PbSiTeO6 (space group P312) by r2SCAN+rVV10 → mean electron effective mass 0.52 m_e